{"formula": "aqueous [Cu(C7H6N2)(H2O)2]⁺ ion", "case": "distorted T-shaped, singlet, ligand bound by 1 ring N, protonated at ring N; ligand, in any protonation state: benzimidazole", "xc": "B3LYP-D4/C-PCM with no outer waters", "d(O–H) of the most positively charged hydrogen [angstrom]": 0.971, "ZPE [kJ mol⁻¹]": 441.0, "coordination number of the Cu center": 3}
{"formula": "the reaction CH3CH* → CH2CH* + H* on N-terminated ε-TaN(10-11)", "xc": "harmonic transition-state theory on optB88-vdW//rev-vdW-DF2", "remark": "the same calculation in rev-vdW-DF2 missed its lab check on barriers; the barrier may be too low, as DFT didn't follow the whole path", "log₁₀ of the forward rate constant k_f (s⁻¹) at 200 °C": 7.6, "log₁₀ of the forward rate constant k_f (s⁻¹) at 300 °C": 8.5, "log₁₀ of the forward rate constant k_f (s⁻¹) at 400 °C": 9.1, "log10 of the reverse reaction rate per site in s⁻¹ at unit coverages and 300 °C": 2.4}
{"formula": "Al(111) with one top-layer Al atom replaced by Ta", "xc": "r2SCAN+rVV10 on rescaled rev-vdW-DF2 geometries", "remark": "the same calculation in rev-vdW-DF2 missed its lab check on pure metals", "substitutional formation energy E_form (Ta supplied by solid tantalum, Al removed to solid aluminum) [eV]": -0.09, "segregation energy E_seg with respect to the same type of site at a depth of 4.7 Å (negative if this site is favoured) [eV]": 0.86}
{"formula": "gas-phase reaction [ScF3]2 → 2 ScF3", "xc": "a collision-limit estimate on CCSD(T)//PBE0-D3(BJ)", "remark": "not checked against measurements", "log10 of an upper bound on the high-pressure rate constant in s⁻¹ at 200 °C": -10.7, "log10 of an upper bound on the high-pressure rate constant in s⁻¹ at 300 °C": -5.6, "log10 of an upper bound on the high-pressure rate constant in s⁻¹ at 400 °C": -2.1}
{"formula": "free-standing (-111) slab of monoclinic (P21/c) Hf0.5Zr0.5O2 with 5 cation layers", "case": "hafnium planes alternating with zirconium planes, each surface having 2 oxygen atom(s) per 44 Å² cell replaced with 2 fluorine atoms apiece", "xc": "r2SCAN+rVV10", "remark": "not checked against measurements", "surface stress along the 6.73 Å cell edge (tensile positive) [N/m]": -0.09, "surface stress f_⊥ (perpendicular to the 6.73 Å cell edge, positive for tension) [N/m]": -0.47, "absolute shear surface stress along the 6.73 Å lattice vector [N/m]": 0.82}
{"formula": "Cu2O(100) with 5.6 bridging OH per nm² (a model of copper's native oxide), carrying the product of Mo(CO)6 → Mo(CO)5* + CO", "case": "reaction Mo(CO)5* + H2 → Mo(CO)4(H2)* + CO, 1.43 nm² slab cell, gas phase at 10 Pa", "xc": "transition-state theory on r2SCAN+rVV10", "remark": "not checked against measurements; a lower path may exist; the ligand could probably leave far faster unaided", "base-10 logarithm of the per-site net rate in s⁻¹ at 150 °C, assuming no competing reactions": -7.7, "base-10 logarithm of the per-site net rate in s⁻¹ at 250 °C, assuming no competing reactions": -5.1, "base-10 logarithm of the per-site net rate in s⁻¹ at 350 °C, assuming no competing reactions": -3.4, "base-10 logarithm of the per-site net rate in s⁻¹ at 450 °C, assuming no competing reactions": -2.1}
{"formula": "scandium-doped Hf0.5Zr0.5O2, monoclinic P21/c polymorph, 6.25% cation-site substitution, 1.56% of O sites vacant as compensation", "case": "in-plane lattice fixed to the polar phase's (001) plane at +3% biaxial strain, most stable orientation of this phase, one Hf15Zr15Sc2O63 special quasirandom structure", "xc": "r2SCAN+rVV10", "remark": "not checked against measurements", "mean static dielectric constant at fixed strain": 18.6, "static relative permittivity perpendicular to the film, strain fixed, long and twofold axes in-plane": 20.3, "mean electronic dielectric constant": 4.67, "minimum principal value of the static relative permittivity tensor at fixed strain": 16.1, "median principal value of the static relative permittivity tensor, constant strain": 19.5, "largest principal static ε_r at constant strain": 20.4}
{"formula": "reaction NH3* + Cl* → NH2* + HCl* on the Ni/Si-terminated NiSi(111) surface", "xc": "harmonic transition-state theory on optB88-vdW//rev-vdW-DF2", "remark": "the same calculation in rev-vdW-DF2 missed its lab check on barriers", "log10 of the site-normalized forward rate constant in s⁻¹ at unit coverages, 200 °C": 1.1, "log10 of the site-normalized forward rate constant in s⁻¹ at unit coverages, 300 °C": 3.4, "log10 of the site-normalized forward rate constant in s⁻¹ at unit coverages, 400 °C": 5.1, "log10 of the reverse reaction rate per site in s⁻¹ at unit coverages and 300 °C": 12.4}
{"formula": "a-Y2O3", "case": "reaction Y-O + H2O → Y-OH + H-O of one molecule with one Y-O bond, single reaction site picked for a low TS: breaking bond 2.32 Å, first shell of attacked Y 6 O, first shell of leaving O 3 Y, angles to the bond at leaving atom 96° and 131°", "xc": "PBE0-D3(BJ) on r2SCAN+rVV10 geometries", "remark": "the same calculation in r2SCAN+rVV10 missed its lab check on reaction energies; a learned potential made the glass; other bonds change too; the search is unsure in glasses with a metal; the molecule falls apart with no barrier", "energy of reaction from the separated gas molecule and glass, negative when energetically favored [eV]": -1.40}
{"formula": "atomic N adsorbed on hydroxylated β-Ga2O3(010), with 5.8 terminal OH and 5.8 bridging OH per nm²", "case": "coverage 0.73 per nm²", "xc": "RPBE-D3//r2SCAN+rVV10", "remark": "not checked against measurements; at best metastable, as a reacted form is lower in r2SCAN+rVV10; a bond of the surface opens", "E_ad (negative values indicate attraction to the surface) [eV]": -1.40, "adsorption energy referenced to half a gas-phase N2 molecule [eV]": 3.66}
{"formula": "gaseous Ta(NEt2)2", "case": "name: bis(diethylamido)tantalum", "xc": "binary-encounter-Bethe (BEB) theory on Hartree-Fock orbitals with an ωB97M-V threshold", "remark": "not checked against measurements; Hartree-Fock's electronic state may differ from DFT's", "maximum total electron-impact ionization cross section [Å²]": 31.5, "energy of the electron-impact ionisation cross-section maximum [eV]": 72}
{"formula": "polar-oriented GaN with SiO2 overlayers", "case": "Ga atom (bonded to 4 N at 1.92 to 1.99 Å; 1.3 Å into the GaN from the interface at the N face (000-1) of GaN) in a stack", "xc": "HSE06 ΔSCF", "remark": "atoms' shifts narrowly missed their lab check; one small model of the interface", "Ga 2p chemical shift from the average binding energy in the bulk-like region of the GaN [eV]": 0.21}
{"formula": "bare CoSi2(111), ending in a Si-Co-Si trilayer", "case": "C atom (bonded to 3 H and N; one of 6 alike) of intact adsorbed HfCp(NMe2)3, coverage 0.91 per nm²", "xc": "RPBE ΔSCF on r2SCAN+rVV10 geometries", "remark": "its lab check passed, but had no case like this", "C 1s binding energy (referenced to the Fermi level, calibrated to one measured line) [eV]": 285.48}
{"formula": "In/Nb co-doped orthorhombic Pbcn HfO2 with 6.25% In and 6.25% Nb on the cation sites", "case": "fully relaxed Hf28In2Nb2O64 supercell, one special quasi-random structure", "xc": "r2SCAN+rVV10", "remark": "not checked against measurements", "calculated bandgap (counting any defect levels) [eV]": 4.07}
{"formula": "amorphous 1:2:1 indium-gallium-zinc oxide", "case": "Zn atom (neighbours O at 1.89, 1.99 and 2.01 Å; nearest metal Ga at 2.91 Å; 1.77 Å from the defect) at an O vacancy (charge +1; the missing O was bonded to 2 Ga and 1 Zn; nearest metals Zn at 1.8 Å, Ga at 1.9 Å, Ga at 2.3 Å, Ga at 2.9 Å and Ga at 3.6 Å)", "xc": "r2SCAN meta-GGA", "remark": "not checked against measurements; a learned potential made the glass; the isotropic part lacks core polarization; this form is never the stable one in HSE06", "zinc-67 isotropic hyperfine constant [MHz]": 115, "⁶⁷Zn hyperfine principal value (smallest in magnitude) [MHz]": 104, "principal ⁶⁷Zn HFCC (middle in magnitude) [MHz]": 109, "⁶⁷Zn hyperfine coupling A_zz (largest-magnitude principal value) [MHz]": 131}
{"formula": "AlH3(N(CH3)3)* on Al-terminated Al3Ti(110)", "xc": "detailed balance with unit sticking on optB88-vdW//rev-vdW-DF2", "remark": "the same calculation in rev-vdW-DF2 missed its lab check on binding energies", "log10(k_d/s⁻¹) for desorption at 200 °C": 3.5, "log10(k_d/s⁻¹) for desorption at 300 °C": 6.0, "log10(k_d/s⁻¹) for desorption at 400 °C": 7.7}
{"formula": "hydroxylated monoclinic ZrO2(-111), with 4.5 bridging OH per nm²", "case": "reaction O-H* + MoO2Cl2 → O-MoO2Cl* + HCl at a full inhibitor layer of ethanol (bound by EtOH + OH* → C2H5O* + H2O; 4.5 per nm²), less one molecule per cell,, 1.33 nm² cell", "xc": "optB88-vdW//r2SCAN+rVV10", "remark": "not checked against measurements; a higher saddle may lie on the way; an unconfirmed saddle", "transition-state energy relative to the separated reactants [eV]": -1.63, "activation energy from the adsorbed state [eV]": 0.28, "shift of the transition-state energy by the inhibitor, inhibited less uninhibited surface, each at its best site [eV]": 0.23}
{"formula": "polar orthorhombic (Pca21) ZrO2 with Ba on 3.12% of the cation sites and compensating vacancies on 1.56% of the O sites", "case": "(111) film at +3% biaxial strain, one quasi-random Zr31BaO63 cell, uniform polarization reversal with oxygen crossing the cation planes, through Pbcm", "xc": "DFT-LDA", "remark": "the same calculation in r2SCAN+rVV10 missed its lab check; real films switch at far lower fields", "homogeneous-switching coercive field from the path's steepest slope, forward [MV/cm]": 16.8, "theoretical intrinsic coercivity from the steepest slope of the polarization-reversal path, backward [MV/cm]": 15.2}
{"formula": "SiIN(CH3)2 adsorbed on the Si-terminated TaSi2(10-12) surface", "xc": "r2SCAN+rVV10//rev-vdW-DF2", "remark": "the same calculation in rev-vdW-DF2 missed its lab check", "formation energy, gas references CH4, NH3, SiH4, HI and H2 [eV]": -0.69}
{"formula": "amorphous TiO2 with 4.1 OH per nm²", "case": "reaction HfCp2Cl2 → Hf(C5H5)2Cl* + Cl* (HfCp2Cl2 = dichlorobis(cyclopentadienyl)hafnium), 1.46 nm² cell, gas at 10 Pa", "xc": "transition-state theory on rev-vdW-DF2//r2SCAN+rVV10", "remark": "this method missed its lab check on sticking probabilities; one patch of a glass that a learned potential made; the product can fall back, so it assumes a further step that takes 1 s", "base-10 logarithm of the per-site net rate in s⁻¹ at 150 °C, assuming no competing reactions": -1.8, "base-10 logarithm of the per-site net rate in s⁻¹ at 250 °C, assuming no competing reactions": -4.3, "base-10 logarithm of the per-site net rate in s⁻¹ at 350 °C, assuming no competing reactions": -6.0, "base-10 logarithm of the per-site net rate in s⁻¹ at 450 °C, assuming no competing reactions": -7.2}
{"formula": "bare Ru(0001) slab", "case": "HfCl4 adsorbed on a full inhibitor layer of CF3COOH (bound by CF3COOH → C2O2F3* + ½ H2; 6.3 per nm²), supercell area of 1.57 nm²", "xc": "optB88-vdW//r2SCAN+rVV10", "remark": "not checked against measurements", "molecular E_ads, negative for exothermic adsorption [eV]": -0.45}
{"formula": "Si(111) with an on-top H monolayer (one per top Si) in which Cl replaces H at an areal density of 7.8 nm⁻²", "case": "recoil ejection of Cl from the surface, PKA: outermost Cl with 1 Cl–Si bond to the surface, E_PKA = 4.972 eV, direction: outward normal, cell: 1.15 nm², temperature: 0 K, one trajectory", "xc": "r2SCAN molecular dynamics", "upward displacement of the Cl atom at 10.26 fs [angstrom]": 0.51, "upward displacement of the Cl atom at 23.04 fs [angstrom]": 1.04, "upward displacement of the Cl atom at 39.4 fs [angstrom]": 1.57, "upward displacement of the Cl atom at 57.49 fs [angstrom]": 2.00, "upward displacement of the Cl atom at 85.31 fs [angstrom]": 2.52}
{"formula": "amorphous In-Zn-O with In:Zn = 1:5", "case": "O atom (neighbours Zn at 1.91 Å (which has 4 O), Zn at 1.92 Å (4 O), Zn at 1.92 Å (4 O); 2.51 Å from the defect) with the most spin in its sphere at interstitial H (charge 0; as H on metal; nearest metals Zn at 1.7 Å, Zn at 1.8 Å, Zn at 2.1 Å, Zn at 3.0 Å and Zn at 3.1 Å)", "xc": "LAK on r2SCAN geometries", "remark": "a learned potential made the glass; the structure isn't a minimum in HSE06; this form is never the stable one in HSE06", "¹⁷O Fermi contact term [MHz]": -28.0, "¹⁷O HFC tensor principal value of least magnitude [MHz]": -3.2, "principal ¹⁷O HFCC (middle in magnitude) [MHz]": -3.7, "principal ¹⁷O hyperfine coupling constant of largest magnitude [MHz]": -77.2}
{"formula": "a-SiO2 (4.1 OH/nm²)", "case": "reaction O-H* + IiPr → O* and (IiPr·H)* (IiPr = 1,3-diisopropylimidazol-2-ylidene), supercell area of 1.45 nm²", "xc": "optB88-vdW//r2SCAN+rVV10", "remark": "not checked against measurements; one patch of a glass that a learned potential made; the reference surface relaxed to a lower form; the slab has a lower form", "ΔE, separated reactants → adsorbed products [eV]": -2.75}